ZrTiSi2 [#11]
functional: PET-OMat-S (machine-learned potential)
remark: without LO-TO splitting
highest Γ-point phonon frequency: 409 1/cm

Mg2STe [#156], +2.4% biaxial strain in the (11-20) plane
functional: PET-OMAD-S (machine-learned potential)
remark: without LO-TO splitting
highest Γ-point phonon frequency: 330 1/cm

Co3V4Sn4 [#156]
functional: SevenNet-0 (machine-learned potential)
remark: without LO-TO splitting
highest Γ-point phonon frequency: 240 1/cm

CdPbPF [#187]
functional: PET-MAD-S 1.6 (machine-learned potential)
remark: without LO-TO splitting
highest Γ-point phonon frequency: 379 1/cm

Zn2PBr [#160], +2% biaxial strain in the (0001) plane
functional: PET-MAD-S 1.6+D3(BJ) (machine-learned potential)
remark: without LO-TO splitting
highest Γ-point phonon frequency: 375 1/cm

zirconium nitride [#225], on the lattice of TiN
functional: DFT-PBEsol
remark: without LO-TO splitting
highest Γ-point phonon frequency: 744 1/cm

YSc4InN6 [#8]
functional: PET-OMat-S (machine-learned potential)
remark: without LO-TO splitting
highest Γ-point phonon frequency: 620 1/cm

Cd5S3Se2 [R3m], +2% biaxial strain in the (0001) plane
functional: DFT-PBEsol
remark: without LO-TO splitting
highest Γ-point phonon frequency: 283 1/cm